1. 3C-SiC (F-43m), Fe on Si's site, 3C polytype, charge +1, spin 1/2, about D2d symmetry, nucleus: C with 1 Fe at 1.89 Å and 3 Si at 1.91 to 1.92 Å, 1.89 Å from the atom with the most spin, mean of 4 alike: HSE06 (remark: the ground state is unsure; may be spin-contaminated) smallest-magnitude principal component of the carbon-13 HFC tensor -30.1 MHz, intermediate-magnitude principal value of the ¹³C hyperfine tensor -33.6 MHz, largest-magnitude principal value of the ¹³C hyperfine tensor -65.6 MHz, core polarisation term of the ¹³C isotropic HFCC 18.2 MHz